Simulation summary

[rev-vdW-DF2//r2SCAN+rVV10] amorphous Al2O3 with 7.2×10¹⁴ OH/cm², reaction [C2H3O2]* + WCl5 → Cl* + [C2H3O2]WCl4* at a full inhibitor layer of acetic acid (bound by AcOH + OH* → C2H3O2* + H2O; 5.4 per nm²), 1.11 nm² cell (remark: not checked against measurements; one patch of a glass that a learned potential made; other bonds change too; the reference layer relaxed to a lower form; the slab has a lower form): reaction energy to the adsorbed products, relative to the separated reactants = -0.15 eV
[HSE06-D3(BJ)//r2SCAN+rVV10] amorphous SiO2 with 4.1 OH per nm², reaction [C4H10O3P]* + Mo(cht)(CO)3 → [C4H10O3P]Mo(cht)(CO)2* + CO (Mo(cht)(CO)3 = tricarbonyl(cycloheptatriene)molybdenum) at a full inhibitor layer of butylphosphonic acid (bound by BuPO3H2 + OH* → PC4H10O3* + H2O; 3.4 per nm²), less one molecule per cell,, 1.45 nm² cell (remark: not checked against measurements; one patch of a glass that a learned potential made; the separated products may be too high; the slab has a lower form): overall energy change of reaction from isolated reactants to isolated products = 0.41 eV
[PBE0-D3(BJ) on r2SCAN+rVV10 geometries] Zr2Al2O7 in non-crystalline form, reaction Zr-O + HF → Zr-F + H-O of one molecule with one Zr-O bond, at one 2.03 Å bond picked for a low transition state, with the attacked Zr bonded to 7 O, and the leaving O to 1 Al and 2 Zr at angles of 104° and 129° to the bond (remark: the same calculation in r2SCAN+rVV10 missed its lab check on reaction energies; a learned potential made the glass; other bonds change too; the search is unsure in glasses with a metal; the molecule falls apart with no barrier; the attacked bond doesn't fully break): ΔE_rxn (vs. free molecule + empty glass, negative = favourable) = -0.73 eV
[rev-vdW-DF2//r2SCAN+rVV10] hydroxylated (-111) surface of monoclinic ZrO2, bearing 4.5 bridging OH groups per square nanometre, reaction O-H* + SiH(NMe2)3 → O-SiH(NMe2)2* + HNMe2 (first ligand exchange), 1.33 nm² cell (remark: not checked against measurements): reaction energy after desorption of the gaseous product, relative to the separated reactants = -0.50 eV, reaction energy from separated reactants to separated products, best site found = -1.37 eV, product-complex energy relative to the separated reactants (products adsorbed, not yet desorbed) = -0.97 eV, E_des of the gaseous product = 0.47 eV
[optB88-vdW//rev-vdW-DF2] surface reaction CH2(ads) + O(ads) → CH(ads) + OH(ads) on Rh(211) (remark: not checked against measurements): ΔE_rxn (species adsorbed separately) = -0.53 eV
[HSE06-D3(BJ)//r2SCAN+rVV10] amorphous HfO2 with 6.7×10¹⁴ OH/cm², reaction MoOF4 → MoOF3* + F*, 1.19 nm² cell (remark: not checked against measurements; one patch of a glass that a learned potential made; other bonds change too): reaction energy to the adsorbed products, relative to the separated reactants = -2.15 eV
[r2SCAN+rVV10//rev-vdW-DF2] the reaction CHNH* → CNH* + H* on Si-terminated C54-TiSi2(111) (remark: not checked against measurements; the surface itself rearranges): ΔE_rxn (species adsorbed separately) = 0.94 eV
[r2SCAN+rVV10//rev-vdW-DF2] the reaction CH2CH2CHC* → CHCH2CHC* + H* on Ru(0001) (remark: not checked against measurements): ΔE_rxn (species adsorbed separately) = -0.37 eV
[rev-vdW-DF2] SiO* → O* + Si* on Ir(111) (remark: not checked against measurements): ΔE_rxn (species adsorbed separately) = 0.48 eV
[HSE06-D3(BJ)//r2SCAN+rVV10] amorphous MoO3 with 4.1 OH/nm² (model of the native oxide on Mo), reaction OH* + H2 → H* + H2O, 1.46 nm² cell (remark: not checked against measurements; one patch of a glass that a learned potential made): reaction energy to the adsorbed products, relative to the separated reactants = 1.04 eV
[HSE06-D3(BJ)//r2SCAN+rVV10 with a ωB97M-V cluster correction] H-covered Si(001)-(2×1) with rebonded SB step edges, apart from the reacting sites, reaction SiHCl(g) → SiHCl* (addition to dangling bonds; the Si atom bridges the two sites) at the two atoms of the upper terrace's last dimer (bare Si and bare Si), 4.73 nm² cell (remark: not checked against measurements): reaction energy relative to the separated reactants = -3.07 eV
[RPBE//rev-vdW-DF2] reaction cod* + O* → cyclo[CH2CH2CHCHCH2CHCHCH]* + OH* on Cu(111), cod: 1,5-cyclooctadiene (remark: not checked against measurements): ΔE_rxn (species adsorbed separately) = 0.12 eV